compound  symmetry  system  theory  remark  result
GdO  F-43m  point defect La_Gd, 1-in-16 replacement  PBEsol  -  unit-cell edge length a 5.331 Å; mean distance between the dopant and its 4 nearest neighbours 2.392 Å; per-atom volume change ΔV/V0 0.979 %
TiNi2Al3  P-3m1  (10-10) surface, 4.8 Å film  r2SCAN+rVV10  -  WF 4.5 eV
antifluorite Mg2Ge  Fm-3m  (111) surface plane, 7.3 Å thick  MACE-MPA-0 (machine-learned potential)  -  γ_surf 0.7 J/m2
Ti6AgAu  Fm-3m  neutral point defect V_Ag, 32-atom supercell, referenced to the pure elements  PBEsol  doubtful: it includes the strain energy of another functional's geometry  defect formation energy 2.7 eV
SnIrO4  I41md  (110) surface, 9.3 Å film  PBEsol  -  average nearest-neighbor distance 1.972 Å; film thickness (nucleus to nucleus) 9.104 Å; minimum atomic pair distance r_min 1.924 Å
MgHgSeTe  P3m1  neutral point defect Se_Te, 36-atom supercell, referenced to the pure elements  SevenNet-0 (machine-learned potential)  -  defect formation energy -0.5 eV
Be2MnCo  Fm-3m  (110) surface plane, 5.6 Å thick  optB88-vdW  -  magnetization M 0.9 μB per atom
Mo4S2Se5Te  P3m1  -  PBE+D3(BJ)  -  formation energy -0.7 eV/atom
C14 TaCo2  P63/mmc  -  PBE  -  magnetization M 0.3 μB per atom
Sn3ZnO4  P-1  neutral point defect V_Sn (site 3 of 3), supercell size: 32 atoms  HSE06  -  computed largest gap near EF 1.403 eV; computed HOMO-LUMO gap 0.411 eV
Ti3Nb2N5  C2/m  point defect S_N (site 3 of 3), 1-in-15 replacement  r2SCAN  doubtful: it includes the strain energy of another functional's geometry  ΔE_sub 2.3 eV
α-CdSO4  Pmn2_1  neutral point defect S_Cd, supercell size: 24 atoms  PBEsol  -  computed largest gap near EF 1.067 eV; computed HOMO-LUMO gap 0.380 eV
GeSi5  Imm2  -  r2SCAN  -  unit-cell edge length a 3.872 Å; b-axis lattice constant 11.61 Å; lattice parameter c 5.472 Å; crystal density 2.876 g cm⁻³; average nearest-neighbor distance 2.360 Å; d_min (non-H atoms only) 2.353 Å
CoPd  Pmmn  (100) surface plane, 4.0 Å thick  optB88-vdW  -  density of states within about 0.2 eV of the Fermi energy 1.313 states/eV per atom; spin polarisation near the Fermi level -75.31 %; maximum local spin moment 2.052 μB
Co3Sn2S2  R-3m  point defect Ge_Sn (6-fold site), 1-in-8 replacement  RPBE+U  doubtful: the moment doesn't fit the electron count, so bands are partly filled on this k-mesh  cell spin magnetic moment 12.29 μB; maximum local spin moment 1.343 μB
InGaN2  P3m1  -  PET-OMAD-S (machine-learned potential)  -  atomic volume 13 Å³/atom
face-centered cubic Ru  -  (001) surface plane, 3.8 Å thick  PBEsol  doubtful: it includes the strain energy of another functional's geometry  γ_surf 3.3 J/m2
NbS2Cl2  C2/m  neutral Cl vacancy, 30-atom cell  PBE+D3(BJ)  -  cell spin magnetic moment 1 μB; maximum local spin moment 0.491 μB
zinc-blende AlN  -  (110) surface plane, 4.7 Å thick  PBEsol  doubtful: it includes the strain energy of another functional's geometry  γ_surf 2.5 J/m2
Mg2Cd2HgSSe4  Pm  -  r2SCAN  doubtful: it includes the strain energy of another functional's geometry  formation energy -0.9 eV/atom
InSbSeTe2  R3m  nanosheet, 3-layer stack  PBE+D3(BJ)  doubtful  WF 4.9 eV
HgZn7S6Te2  P3m1  -  PBEsol  -  unit-cell edge length a 3.950 Å; lattice parameter c 26.03 Å
gamma′-TaCo3  -  (111) surface plane, 4.1 Å thick  LDA (VWN)  -  density of states within about 0.2 eV of the Fermi energy 1.889 states/eV per atom
Fe2SnGe  P-6m2  -  RPBE  -  magnetization M 0.8 μB per atom